tetragonal GaCuBe2S4 in I-42m, tetragonal, Si substitutional on Ga, 1 in every 4 substituted by PBEsol+D3 (remark: doubtful: it includes the strain energy of another functional's geometry) -> substitution energy E_sub 2.13 eV
Mg2Au3Bi in P4/mmm, As substituting for Bi, 1 in 4 by r²SCAN -> substitution energy E_sub 0.54 eV
orthorhombic TaYN2 in Pnma, orthorhombic, Bi substitutional on Y, 1 in every 8 substituted by GGA-PBEsol -> substitution energy E_sub 6.35 eV
orthorhombic magnesium metasilicate perovskite, Ta substitutional on Mg, 1 in every 8 substituted by HSE (remark: doubtful: it includes the strain energy of another functional's geometry) -> substitution energy E_sub 8.46 eV
triclinic Zn4Hg3Te7 in P1, triclinic, Al substitutional on Hg (site 1 of 3), 1 in every 6 substituted by SevenNet-0 (machine-learned potential) -> substitution energy E_sub -0.71 eV
MgScInS4 in Imma, Se substituting for S (next to 1 In, 2 Mg and 1 Sc), 1 in 16 by LDA (remark: doubtful: it includes the strain energy of another functional's geometry) -> substitution energy E_sub 0.58 eV
tetragonal CuNiZr4 in I422, tetragonal, Ta substitutional on Zr, 1 in every 16 substituted by LDA (remark: doubtful: it includes the strain energy of another functional's geometry) -> substitution energy E_sub 0.44 eV
orthorhombic BaHfS3 (barium hafnium sulfide) in Cmmm, orthorhombic, Se substitutional on S (6-fold site), 1 in every 18 substituted by HSE -> substitution energy E_sub 0.36 eV
monoclinic ordered Sn0.25Ge0.75 in Cm, monoclinic, P substitutional on Ge (site 4 of 12), 1 in every 36 substituted by PET-OMat-S (machine-learned potential) -> substitution energy E_sub 0.38 eV
Y2IrSi in C2, Au substituting for Ir, 1 in 7 by r²SCAN+SOC (remark: doubtful: it includes the strain energy of another functional's geometry) -> substitution energy E_sub 0.10 eV
hexagonal Rh6WV in P-6m2, hexagonal, Ti substitutional on vanadium, 1 in every 6 substituted by GGA-PBEsol -> substitution energy E_sub -1.03 eV
In4Ga4As3Sb5 in P1, P substituting for As (site 2 of 2), 1 in 6 by PET-OMat-S+D3(BJ) (machine-learned potential) -> substitution energy E_sub -0.03 eV